DFT results

## In2GaSb3 (No. 119)
PBEsol results
lowest Γ-point phonon frequency excluding acoustic modes (imaginary reported as negative): 38.19 1/cm

## VTaO4 (Cmmm), -1% biaxial strain in the (100) plane
LDA results
density of states N(E) averaged over approximately E_F ± 0.2 eV: 0.572 states/eV per atom
spin polarisation near the Fermi level: 88.01 %
largest local spin magnetic moment μ_spin: 1.661 μB

## YScV2O6 (No. 164)
MACE-MPA-0 (machine-learned potential) results
B_0: 160 GPa

## pyrochlore Lu2Ti2O7 (Fd-3m), -1% biaxial strain in the (001) plane
PBEsol results
computed minimum direct band gap: 2.454 eV

## Al2PAs (No. 160), -1.2% isotropic strain within the (0001) plane
r2SCAN+D3(BJ) results
computed band gap: 1.6 eV

## In2SeS (No. 187)
PET-OMAD-S+D3(BJ) (machine-learned potential) results
elastic stiffness constant C44: 13.69 GPa
Voigt-Reuss-Hill Poisson ratio ν_VRH: 0.292

## CdHfO3 (No. 161)
PBEsol results
computed band gap: 2.5 eV

## HfTaSi4 (No. 38), same cell size and shape as TiTaSi4
r²SCAN results
density of states N(E) averaged over approximately E_F ± 0.2 eV: 0.361 states/eV per atom